First-principles data

At the PBEsol level, magnesium scandium sulfide thiospinel (remark: without LO-TO splitting) shows a maximum zone-center phonon frequency (no LO-TO splitting) of 364 1/cm.
At the MACE-MPA-0 (machine-learned potential) level, Ba₂LaRhO₆ [C2/m] (remark: without LO-TO splitting) shows a maximum zone-center phonon frequency (no LO-TO splitting) of 664 1/cm.